Simulation summary

At the PBEsol+DMFT level, a manganese atom occupying a scandium lattice site (MnSc) in ScCuZnAl (F-43m) (1-in-8 replacement) shows a largest persistent d-electron local moment in the paramagnet of 3.444 μ_B and a largest instantaneous d-electron local moment of 3.576 μ_B. At the PBEsol+DMFT level, a neutral vacant barium site (VBa) in BaMn2Sn2 (I4/mmm) (cell size N_atoms = 25) shows a largest persistent d-electron local moment in the paramagnet of 3.611 μ_B and a largest instantaneous d-electron local moment of 3.732 μ_B. At the DFT-r2SCAN level, a Hf5C4N(001) slab (I4/m) (4.6 Å thick film) shows a D(E) averaged from about 0.2 eV below to about 0.2 eV above EF of 0.240 states/eV per atom. At the vdW-DF-C09 level, a sheet of TaSnSe4 (C2/m) (3 layers) shows a calculated Eg of 0.00 eV. According to DFT-PBEsol, Cu2CdSiS2Te2 (Fmm2) has a ΔHf of -0.29 eV atom⁻¹. According to r2SCAN+D3(BJ)-ATM, Ge substituting for P in LiPVO4F (P-1) (1 in 4) has a total spin moment ms of the cell of 7 μ_B and a maximum local spin moment of 1.550 μ_B. According to DFT-r2SCAN, Y2Cr2CoAl (C2/m) (remark: doubtful: it includes the strain energy of another functional's geometry) has an alloy formation enthalpy from the R-3m parent compounds Y2Cr3Al and Y2Co3Al of -1.739 meV/atom. According to DFT-r2SCAN, La2IrRh2Hg (C2/m) has a D(E) averaged from about 0.4 eV below to about 0.4 eV above EF of 0.634 states/eV per atom and an alloy formation enthalpy from the R-3m parent compounds La2Rh3Hg and La2Ir3Hg of -1.783 meV/atom. At the vdW-DF3-opt2 level, a (100) surface slab of HfGeTe (approximately 10 Å thick, with Si on the outermost Ge sites) shows a work function φ of 4.63 eV. According to B1WC, a neutral tin self-interstitial (Sn_{i}) in Ag2CdSnS2Se2 (C2) (cell size N_atoms = 32) has a calculated widest gap in the density of states around EF of 1.139 eV and a calculated energy of the lowest unoccupied state relative to the highest occupied state of 1.139 eV. At the DFT-PBEsol level, the (11-20) surface of Cs3Rb3Bi2 (P3m1) (12.9 Å film) shows a ⟨dNN⟩ of 3.743 Å, a distance between the top and bottom atomic planes of the slab of 10.54 Å and a closest atom–atom distance of 3.550 Å. According to TASK, a KClF6(11-20) slab (R-3) (3.7 Å thick film) has a calculated Eg of 3.37 eV. According to BEEF-vdW, a cadmium atom occupying a gallium lattice site (CdGa) (12-fold site) in YGa3 (R-3m) (1-in-36 replacement) has a D(E) averaged from about 0.4 eV below to about 0.4 eV above EF of 0.327 states/eV per atom. At the DFT-HSE06 level, the (100) surface of Ca2GeP2 (Cmc21) (7.6 Å film) shows a calculated minimum direct energy gap of 1.003 eV. At the DFT-HSE06 level, a (11-20) film of Gd2O3 (about 7 Å thick, with La for the outermost Gd) shows a magnetic moment per atom of 1.40 μB per atom. At the r2SCAN+rVV10 level, a phosphorus atom occupying a tellurium lattice site (PTe) (site 2 of 2) in WMo2Se2Te4 (P-6m2) (1-in-16 replacement) shows a substitutional energy of 0.51 eV. At the DFT-HSE06 level, neutral indium on the bismuth site (InBi) in InBiO4 (P2/c) (cell size N_atoms = 24) shows a mean radial displacement of the defect's first coordination shell (positive outward) of 0.047 Å and a maximum atomic displacement in the host lattice of 0.152 Å. According to PBEsol+U, NbVO5 (Pnma) has a calculated widest gap in the density of states around EF of 2.073 eV and a calculated energy of the lowest unoccupied state relative to the highest occupied state of 2.073 eV. According to DFT-HSE06, a MgAu6Zn5(001) slab (Immm) (6.6 Å thick film) has a D(E) averaged from about 0.2 eV below to about 0.2 eV above EF of 0.340 states/eV per atom. At the DFT-PBEsol level, Zr6InC (R-3) shows a B0 of 107 GPa. According to SevenNet-0 (machine-learned potential), Mn4Ir2Rh4Pt2AlGa3 (Fmm2) has a volume of 14.2 Å³ per atom. At the SevenNet-l3i5+D3(BJ) (machine-learned potential) level, MgScZrIr (F-43m) shows a ΔHf of -0.49 eV atom⁻¹. According to v2-sregTM, Ca2Ag2AlGa5 (Amm2) has a D(E) averaged from about 0.4 eV below to about 0.4 eV above EF of 0.350 states/eV per atom. At the DFT-r2SCAN level, a neutral hafnium self-interstitial (Hf_{i}) in Hf3Zr3NbN8 (R-3m) (cell size N_atoms = 30) shows a D(E) averaged from about 0.4 eV below to about 0.4 eV above EF of 0.279 states/eV per atom.